Calculated properties

Crystal & Space group & Theory & Result & measured \\
\hline
Ta5Mo2 & R-3m & EAM (force field) & elastic constant C44 72.27 GPa; Poisson's ratio (Hill average) 0.329; longitudinal speed of sound in a polycrystal 4.556 km/s; transverse speed of sound in a polycrystal 2.300 km/s; elastic Debye temperature 297.0 K & - \\
tetragonal AlZn$_{2}$KO$_{4}$ & I$\bar{4}$2m & MACE-MPA-0 (machine-learned potential) & elastic constant C44 53.55 GPa; Poisson's ratio (Hill average) 0.313; longitudinal speed of sound in a polycrystal 5.928 km/s; transverse speed of sound in a polycrystal 3.095 km/s; elastic Debye temperature 437.7 K & - \\
hexagonal CaLiP & P6$_{3}$/mmc & MACE-MPA-0 (machine-learned potential) & elastic constant C44 34.46 GPa; Poisson's ratio (Hill average) 0.194; longitudinal speed of sound in a polycrystal 6.448 km/s; transverse speed of sound in a polycrystal 3.975 km/s; elastic Debye temperature 486.6 K & - \\
hexagonal Sc$_{4}$C$_{2}$SbTe & P$\bar{6}$m2 & SevenNet-0 (machine-learned potential) & elastic constant C44 44.44 GPa; Poisson's ratio (Hill average) 0.273; longitudinal speed of sound in a polycrystal 5.185 km/s; transverse speed of sound in a polycrystal 2.897 km/s; elastic Debye temperature 365.5 K & - \\
SrCu3O4 & P4/mmm & SevenNet-l3i5 (machine-learned potential) & elastic constant C44 16.75 GPa; Poisson's ratio (Hill average) 0.306; longitudinal speed of sound in a polycrystal 5.063 km/s; transverse speed of sound in a polycrystal 2.675 km/s; elastic Debye temperature 371.3 K & - \\
ilmenite-type MgGeO3 & R-3 & GGA-PBEsol & elastic constant C44 85.60 GPa; highest zone-centre vibration of the computed cell 686.4 cm⁻¹; Poisson's ratio (Hill average) 0.264; longitudinal speed of sound in a polycrystal 7.946 km/s; transverse speed of sound in a polycrystal 4.502 km/s; elastic Debye temperature 697.0 K & longitudinal speed of sound 7.97 km/s (ilmenite structure, polycrystal), transverse speed of sound 4.21 km/s (ilmenite structure, polycrystal) \\
rhombohedral Mo$_{3}$V$_{2}$ & R$\bar{3}$m & PET-OMat-S (machine-learned potential) & elastic constant C44 94.53 GPa; Poisson's ratio (Hill average) 0.351; longitudinal speed of sound in a polycrystal 6.098 km/s; transverse speed of sound in a polycrystal 2.918 km/s; elastic Debye temperature 398.0 K & - \\
tetragonal AlPdMg$_{5}$ & P4/mmm & PET-MAD-S 1.6 (machine-learned potential) & elastic constant C44 34.80 GPa; Poisson's ratio (Hill average) 0.275; longitudinal speed of sound in a polycrystal 5.389 km/s; transverse speed of sound in a polycrystal 3.001 km/s; elastic Debye temperature 364.6 K & - \\
hexagonal In$_{2}$FeZr$_{6}$ & P$\bar{6}$2m & SevenNet-l3i5 (machine-learned potential) & elastic constant C44 29.33 GPa; Poisson's ratio (Hill average) 0.382; longitudinal speed of sound in a polycrystal 4.446 km/s; transverse speed of sound in a polycrystal 1.940 km/s; elastic Debye temperature 234.0 K & - \\
HfGaAl2 & P4/mmm & PET-OMat-S (machine-learned potential) & elastic constant C44 54.26 GPa; Poisson's ratio (Hill average) 0.279; longitudinal speed of sound in a polycrystal 4.715 km/s; transverse speed of sound in a polycrystal 2.611 km/s; elastic Debye temperature 336.1 K & - \\
hexagonal SnGaRh$_{6}$Ca$_{2}$Ge$_{2}$ & P$\bar{6}$m2 & SevenNet-0 (machine-learned potential) & elastic constant C44 48.03 GPa; highest zone-centre vibration of the computed cell 307.4 cm⁻¹; Poisson's ratio (Hill average) 0.363; longitudinal speed of sound in a polycrystal 4.925 km/s; transverse speed of sound in a polycrystal 2.282 km/s; elastic Debye temperature 290.3 K & - \\
TaTiRu3Co3 & P4mm & SevenNet-0 (machine-learned potential) & elastic constant C44 65.54 GPa; Poisson's ratio (Hill average) 0.404; longitudinal speed of sound in a polycrystal 5.003 km/s; transverse speed of sound in a polycrystal 2.010 km/s; elastic Debye temperature 286.3 K & - \\